Computed values

* La<sub>3</sub>Si<sub>6</sub>N<sub>11</sub> (P4bm, No. 100): r2SCAN meta-GGA bulk modulus K 163 GPa
* CaLaPdSi3 (Fmmm): r2SCAN meta-GGA reflectance dip wavelength 720 nm, R at the reflectance dip 43 %
* Eu<sub>2</sub>SmLiO<sub>4</sub> (Pnma, No. 62): r2SCAN meta-GGA stiffness coefficient c<sub>44</sub> 63.8 GPa, stiffness coefficient c<sub>55</sub> 51.7 GPa, stiffness coefficient c<sub>66</sub> 59.6 GPa
* Y<sub>8</sub>As<sub>3</sub>Se<sub>5</sub> (R-3m, No. 166): r2SCAN meta-GGA unscreened plasma frequency 4.19 eV, RMS Fermi velocity 6.66 ×10⁵ m/s, λ × ρ<sub>0</sub> 19.7 ×10⁻¹⁶ Ω m², minimum plasma frequency 4.00 eV, highest plasma frequency ω<sub>p</sub> in any direction 4.29 eV, ρλ product along the best axis 18.9 ×10⁻¹⁶ Ω m²
* Cu<sub>2</sub>YTlF<sub>8</sub> (I422, No. 97): r2SCAN+U Cu-projected spin moment magnitude from a calculation with spin-orbit coupling 0.79 μB
* C15H13ClNO2PSe (P-1): r2SCAN+rVV10 2p-projected electron count per C site in the occupied bands 2.8, occupied C 2p band center relative to the valence band maximum -4.85 eV, 1s-projected electron count per H site in the occupied bands 0.7, occupied H 1s band center relative to the valence band maximum -5.63 eV, 3p-projected electron count per P site in the occupied bands 1.9, occupied P 3p band center relative to the valence band maximum -6.25 eV
* SnBi<sub>3</sub>K<sub>3</sub>S<sub>8</sub> (R-3m, No. 166): r2SCAN+rVV10 abs(C<sub>Q</sub>) for Bi 37.0 MHz, Bi NQR frequency ν<sub>NQR</sub> (highest line) 5.93 MHz, V<sub>zz</sub>(Sn) 1.19 ×10²¹ V/m², EFG asymmetry parameter η at the Sn site 0.00
* Ca2RhPtN (P4/mmm): r2SCAN meta-GGA avg. Bader charge (Ca) 1.42 e, avg. Bader charge (Rh) -0.05 e, avg. Bader charge (Pt) -1.45 e, avg. Bader charge (N) -1.34 e